La₂TiIr₃Ge₄ (space group P4̄m2, no. 115) | r²SCAN | average interband contribution to Im(ε) in the 800–2500 nm range 29
Y(HF)(BF₄)₂F (space group P2₁/m, no. 11) | r²SCAN | main component Vzz of the EFG tensor at Y 7.70 ×10²¹ V/m² | asymmetry parameter of the electric field gradient at Y 0.13 | main component Vzz of the EFG tensor at H 3.16 ×10²¹ V/m² | asymmetry parameter of the electric field gradient at H 0.03 | abs(CQ) for H 0.219 MHz | highest pure quadrupole resonance frequency of hydrogen 0.166 MHz
Pd₂Pt₃Al₃ (space group Immm, no. 71) | r²SCAN | Bader volume averaged over Pd sites 16.9 Å3 | Bader volume averaged over Pt sites 22.3 Å3 | Bader volume averaged over Al sites 5.2 Å3
Na₂CeYS₄ (space group P2/m, no. 10) | HSE06 | calculated direct band gap 2.79 eV
Sc3HfZr2N6 (space group C2/m) | r²SCAN | volume per atom 11.6 Å³/atom
MgZn4Al2 (space group I4/mmm) | r²SCAN | mean atoms-in-molecules (AIM) charge on Mg 1.55 e | mean atoms-in-molecules (AIM) charge on Zn -0.72 e | mean atoms-in-molecules (AIM) charge on Al 0.67 e
Rh2SnAs (space group Pmn21) | r²SCAN | L* (CIELAB colour) 76 | redness (a*) 1 | b* (CIELAB color) 1 | colour coordinate C* (CIELAB) 2
Zr4SiTe5 (space group C2/m) | r²SCAN+rVV10 | Zr 4d PDOS per atom integrated over occupied states 3.0 | DOS-weighted average of E − EF over occupied Zr 4d states -2.63 eV | Si 3p PDOS per atom integrated over occupied states 3.1 | DOS-weighted average of E − EF over occupied Si 3p states -2.71 eV | Te 5s PDOS per atom integrated over occupied states 1.8 | DOS-weighted average of E − EF over occupied Te 5s states -11.26 eV
SrLaAuTe3 (space group Cmcm) | r²SCAN+rVV10 | main component Vzz of the EFG tensor at Sr -2.55 ×10²¹ V/m² | asymmetry parameter of the electric field gradient at Sr 0.17 | abs(CQ) for Sr 18.8 MHz | highest pure quadrupole resonance frequency of strontium 3.12 MHz | main component Vzz of the EFG tensor at La -2.26 ×10²¹ V/m² | asymmetry parameter of the electric field gradient at La 0.80
Cs₃TlMo₂O₈ (space group P3̄m1, no. 164) | HSE06 | calculated direct band gap 5.14 eV | calculated E_gap with SO coupling 4.87 eV | calculated direct gap Eg,dir with spin-orbit coupling included 4.88 eV
Ni₉Zn₂Sn (space group P4/mmm, no. 123) | r²SCAN | optical absorption per unit volume of a small spherical particle in water between 400 and 700 nm 20 μm²/μm³ | optical absorption per unit volume of a small spherical particle in water between 700 and 1350 nm 3.4 μm²/μm³
NiInPuO₆ (space group P3̄1c, no. 163) | r²SCAN+U | Ni spin moment magnitude (with SOC) 1.66 μB | Pu spin moment magnitude (with SOC) 1.07 μB
BaMg₃Zn (space group P6₃/mmc, no. 194) | r²SCAN | mean atoms-in-molecules (AIM) charge on Ba 0.92 e | mean atoms-in-molecules (AIM) charge on Mg 0.47 e | mean atoms-in-molecules (AIM) charge on Zn -2.33 e
CuMn₃O₈ (space group R3̄m, no. 166) | r²SCAN+U+rVV10 | main component Vzz of the EFG tensor at Cu -1.47 ×10²¹ V/m² | asymmetry parameter of the electric field gradient at Cu 0.00 | abs(CQ) for Cu 7.85 MHz | highest pure quadrupole resonance frequency of copper 3.92 MHz | main component Vzz of the EFG tensor at Mn 2.08 ×10²¹ V/m² | asymmetry parameter of the electric field gradient at Mn 0.08
CuZnRhO₄ (space group Imma, no. 74) | r²SCAN | Cu magnetic moment 0.93 μB | Rh magnetic moment 0.18 μB
C₈H₁₀MnN₄O₆ (space group P2₁/c, no. 14) | r²SCAN+rVV10 | N 2p PDOS per atom integrated over occupied states 3.2 | occupied N 2p band center relative to the valence band maximum -6.30 eV | H 1s PDOS per atom integrated over occupied states 0.5 | occupied H 1s band center relative to the valence band maximum -8.39 eV
Rb₂Mg(TeO₃)₂ (space group R3̄m, no. 166) | HSE06 | calculated band gap Eg 5.13 eV
Ac(OH)₂Cl (space group P2₁/m, no. 11) | r²SCAN | distance between the nearest oxygen and hydrogen atoms 0.97 Å | distance between the nearest actinium and oxygen atoms 2.54 Å | distance between the nearest hydrogen and chlorine atoms 2.69 Å
WRu₃ (space group I4/mmm, no. 139) | r²SCAN | Re εr at 633 nm wavelength -17 | imaginary permittivity ε″ at 633 nm 38
Hf4MnCuP2 (space group Pm) | r²SCAN | Mn magnetic moment 2.66 μB
Cu2HgSnSe2S2 (space group Fmm2) | r²SCAN | dE_g/dP 7.1 meV/GPa | calculated V(dE_g/dV) -0.46 eV | calculated dE_g^dir/d ln V -0.61 eV | bulk modulus under hydrostatic loading 65.1 GPa
Y₃Fe₅O₁₂ (space group Ia3̄d, no. 230) | HSE06 | calculated direct band gap 3.35 eV; vs experiment: band gap = 2.8 eV
YbAl₂As₂O₇ (space group R32, no. 155) | r²SCAN | calculated band gap Eg 0.35 eV
β-PaH₃ | HSE06 | calculated band gap Eg 0.00 eV